DFT results

Ru segregated at the fcc Ir Σ5 (310)[001] symmetric tilt GB, solute in place of Ir, solute density per area 4.28 nm⁻² / DFT (r2SCAN) / smallest distance between an ruthenium atom and any iridium atom 2.63 Å / net Bader charge of the Ru solute atom 0.42 e / increase in normal expansion over the pure, solute-free grain boundary -0.02 Å